1. CoBaOS (No. 63), neutral Co-site vacancy, Co-rich: r²SCAN energy of formation 1.45 eV